Formula  Space group  Case  Method  Remark  Substitutional energy [eV]
ZB gallium monoarsenide  -  nitrogen substitutional on arsenic (N_As), 1 in 16  DFT-PBEsol  -  0.76
In2GaAl3N6  Cm, No. 8  germanium substitutional on aluminum (Ge_Al) (site 1 of 3), 1 in 9  DFT-PBE  -  3.51
Hf2CSn MAX phase  -  indium substitutional on tin (In_Sn), 1 in 8  PET-MAD-S 1.6 (machine-learned potential)  -  0.07
Sr2HfTiO6  I4/m, No. 87  nickel substitutional on titanium (Ni_Ti), 1 in 4  BLYP  doubtful: it includes the strain energy of another functional's geometry  8.48
4H-cadmium diiodide  -  tellurium substitutional on iodine (Te_I) (site 1 of 2), 1 in 16  MACE-MPA-0+D3(BJ) (machine-learned potential)  -  1.62
In2Ga2SSe3  P3m1, No. 156  cadmium substitutional on gallium (Cd_Ga) (site 2 of 2), 1 in 8  SevenNet-l3i5+D3(BJ) (machine-learned potential)  -  0.59
Li4NaF5  I4/mmm, No. 139  zinc substitutional on lithium (Zn_Li) (site 1 of 2), 1 in 20  MACE-MPA-0+D3(BJ) (machine-learned potential)  -  2.46
InGaPAs  R3m, No. 160  aluminum substitutional on gallium (Al_Ga), 1 in 7  DFT-PBEsol  -  -0.35
Ru4GeSi3  R3, No. 146  cobalt substitutional on ruthenium (Co_Ru) (next to 1 Ge, 6 Ru and 6 Si), 1 in 16  DFT-PBE  -  0.44
rock-salt sodium fluoride  Fm-3m, No. 225  potassium substitutional on sodium (K_Na), 1 in 16  LAK  doubtful: it includes the strain energy of another functional's geometry  0.62
wurtzite gallium mononitride  P6_3mc, No. 186  aluminum substitutional on gallium (Al_Ga), 1 in 24  DFT-PBEsol  -  -1.74
cubic gallium monophosphide  -  tin substitutional on phosphorus (Sn_P), 1 in 16  MACE-MPA-0 (machine-learned potential)  -  1.52
GeSiO4  C222_1, No. 20  silver substitutional on silicon (Ag_Si), 1 in 4  DFT-PBE  doubtful: it includes the strain energy of another functional's geometry  10.72
PbSi5Ge6  P3m1, No. 156  antimony substitutional on germanium (Sb_Ge) (site 2 of 6), 1 in 18  LAK  doubtful: it includes the strain energy of another functional's geometry  1.09
InN  F-43m  Sn substituting for In, 1 in 16  DFT-PBE  -  -0.01
NbPt2Si3  Pmc2_1, No. 26  arsenic substitutional on silicon (As_Si) (next to 1 Nb, 5 Pt and 2 Si), 1 in 12  DFT-PBEsol  -  0.63
Zr2GeSiO8  P-4m2, No. 115  aluminum substitutional on zirconium (Al_Zr), 1 in 4  DFT-PBEsol  doubtful  3.78
CdHgZn2S4  P3m1  Al substituting for Zn (site 2 of 2), 1 in 8  DFT-PBEsol  -  0.40
chalcopyrite CGSe  -  lead substitutional on gallium (Pb_Ga), 1 in 8  DFT-PBE  doubtful: it includes the strain energy of another functional's geometry  1.31
bixbyite gallium sesquioxide  -  fluorine substitutional on oxygen (F_O), 1 in 24  WC  doubtful: it includes the strain energy of another functional's geometry  0.52
Sc4InN5  I4/m, No. 87  aluminum substitutional on scandium (Al_Sc), 1 in 12  PET-OMat-S (machine-learned potential)  -  2.19
Zn2SnGeO6  R3, No. 146  gallium substitutional on germanium (Ga_Ge), 1 in 4  DFT-PBEsol  -  1.27
MoAlSi  P3_212, No. 153  zinc substitutional on aluminum (Zn_Al), 1 in 9  DFT (LDA)  doubtful: it includes the strain energy of another functional's geometry  1.02
SnSi5C6  P3m1, No. 156  phosphorus substitutional on carbon (P_C) (site 6 of 6), 1 in 24  DFT-PBE  doubtful: it includes the strain energy of another functional's geometry  1.89